Calculated properties

| Compound | Symmetry | Functional | Remark | Formation energy [eV/atom] |
|---|---|---|---|---|
| SrZnCl$_{4}$ | I4$_{1}$/a | SOGGA | - | -1.8 |
| V5Pb | Cmmm | r²SCAN | - | 0.1 |
| ordered BaGe$_{1.5}$Si$_{0.5}$ | P$\bar{6}$m2 | PBEsol | - | -0.5 |
| NiAg$_{8}$ | I4/mmm | r²SCAN | - | 0.1 |
| ZnLaYAl | F$\bar{4}$3m | rev-vdW-DF2 | - | -0.4 |
| Cs$_{2}$Ag$_{2}$TiSe$_{4}$ | C222 | LDA | doubtful: it includes the strain energy of another functional's geometry | -0.9 |
| TiRh2Al3 | P4/mmm | PET-OMat-S (machine-learned potential) | - | -0.8 |
| CdZnSi2Sb2P2 | C2 | r²SCAN+SOC | - | -0.1 |